Calculated properties

ordered In$_{0.5}$Ga$_{0.5}$P$_{0.5}$As$_{0.5}$ [P3m1] | PBEsol | lowest q = 0 optical phonon frequency ν$_{opt}$ (minus sign if imaginary): 52.15 cm^-1 | orientation-averaged phonon thermal conductivity at 300 K: 27.53 W/(m·K) | κ$_{lat}$ ⊥ c at 300 K: 29.25 W/(m·K) | κ$_{ph}$ ∥ c at 300 K: 24.10 W/(m·K) | lattice thermal conductivity (κ$_{xx}$ + κ$_{yy}$ + κ$_{zz}$)/3 at 300 K with one isotope per element: 27.84 W/(m·K)